BaAg2SnO4 in I222, #23; r2SCAN; lowest optical phonon frequency at Γ (imaginary shown as negative): 72.87 cm^-1
RbHI2 in I4/mcm, #140, using the CsHI2 cell parameters; PBEsol+D3(BJ) (remark: without LO-TO splitting); ω_max(Γ): 1028 cm^-1
CrNi5 in Cmmm; r2SCAN; electronic density of states near the Fermi level (within about 0.2 eV): 1.034 states/eV per atom; DOS spin polarization near EF: 6.38 %; largest atomic spin magnetic moment: 2.488 μB
Ag2CdSiS2Se2 in Fmm2; HSE06; computed energy band gap: 1.53 eV